DFT results

Calculations on a silicon-on-phosphorus substitution in gallium phosphide (site fraction 1/16) with PET-MAD-S 1.6 (machine-learned potential) yield a ΔE_sub of 1.64 eV.